Compound; Symmetry; System; Functional; Ionization energy [eV]; experimental value
pyromorphite (Pb₅(PO₄)₃Cl); -; (101̄0)-oriented surface, Pb-terminated, with 2 O beneath, from the bulk band edges; r²SCAN; 6.0; -
triclinic Ag₂F₅ (1 0 2̄); P1̄; F-terminated, with F and F beneath, from the bulk band edges; r²SCAN; 8.4; -
trigonal Ba₃Sc₂WO₉ (101̄1); P3̄m1; terminated by half a plane of BaO, with ScO₂ beneath, from the bulk band edges; r²SCAN; 5.0; -
Tl2TiO3; Pnma; (100) surface, ending in O over TlO, from the bulk band edges; r²SCAN; 5.0; -
rhombohedral Rb₂Nb₆VCl₁₈ (011̄2); R3̄; Rb-terminated, with Cl beneath, from the bulk band edges; HSE; 4.6; -
zinc-blende CdS; F-43m; (110) surface, ending in CdS over CdS, from the bulk band edges; HSE; 6.6; CdS (phase not stated): ionisation energy 6.7 eV (single crystal, (110) face, 1x1 surface)
cubic Zn₄B₆O₁₃ (1 1 0); I4̄3m; terminated by half a plane of Zn, with 3 O beneath, from the bulk band edges; r²SCAN; 7.8; -
monoclinic Th(C₂O₄)₂·2H₂O (1 0 0); C2/c; H-terminated, with H, half a plane of O and O beneath, from the bulk band edges; r2SCAN+rVV10; 6.8; -
BaIn2Se4; Fddd; (001) surface, ending in half a plane of Ba over Se, from the bulk band edges; r2SCAN+rVV10; 4.5; -
MnPO4·H2O; C2/c; (111) surface, ending in O over O, from the bulk band edges; r2SCAN+U; 8.1; -
tetragonal CaPdF₄ (1 1 2); I4/mcm; F-terminated, with 2 F beneath, from the bulk band edges; r²SCAN; 6.2; -
scheelite-type HfSiO₄ (1 1 0); I4₁/a; terminated by 2 O, with HfSi beneath, from the bulk band edges; HSE; 8.7; -